Calculated properties

According to DFT-PBEsol, Ti4TaCo3 [No. 123] ([110] axis strained uniaxially by +0.8%) has a DOS within ~0.2 eV of E_F of 1.012 states/eV per atom, an E(ε) − E(0) of 0.339 meV atom⁻¹ and a σ_uniaxial (tensile > 0) of 1.085 GPa.

According to rVV10, ZrVS4 [No. 8] has a lowest optical phonon frequency at Γ (imaginary shown as negative) of 88.74 cm-1.

At the DFT (r2SCAN) level, TiNi2 [Fd-3m] (-1.6% uniaxial strain along [001]) shows a DOS within ~0.2 eV of E_F of 1.167 states/eV per atom, an E(ε) − E(0) of 2.237 meV atom⁻¹ and a σ_uniaxial (tensile > 0) of -3.665 GPa.

According to DD-RSH-CAM, RbInMo2O8 [No. 164] has a calculated E_gap of 8.31 eV.

At the PET-OMat-S (machine-learned potential) level, Mg2La4TlGaN2 [No. 139] (remark: doubtful: the cell and its end members may not have kept one structure) shows a mixing enthalpy with respect to P4/mmm MgLa2TlN and P4/mmm MgLa2GaN of 3.565 meV atom⁻¹.

According to HSE12s+SOC, Si3Se4 [No. 12] has a calculated E_gap of 0.00 eV.

At the DFT (r2SCAN) level, Cu2SnO2 [No. 15] shows a cell volume per atom of 13.8 Å³ per atom.

According to DFT (r2SCAN), Ba4Hf3O10 [I4/mmm] (at 2 GPa) has a static dielectric constant of 29.7.

According to PET-OMAD-S (machine-learned potential), chalcopyrite LiInTe2 has an enthalpy of formation of -0.58 eV atom⁻¹.

At the BEEF-vdW level, MoNiAl2 [No. 225] ((001) plane strained biaxially by +2%) shows a DOS within ~0.2 eV of E_F of 0.907 states/eV per atom, a ⟨v_F⟩ of 3.544 10⁵ m/s, a directionally averaged bare plasma frequency of 5.295 eV, a Drude ħω_p (ab-plane component) of 5.378 eV, an ω_p ∥ c of 5.126 eV and a product of resistivity and electron mean free path, averaged over directions of 7.293 10⁻¹⁶ Ω m².

At the PBE0-1/3 level, CuInSnTe3Se [No. 1] (remark: without LO-TO splitting) shows a top zone-centre optical mode of 222 cm-1.

According to GAM, Zr2ReRh [No. 123] (remark: doubtful) has a ⟨v_F⟩ of 4.030 10⁵ m/s.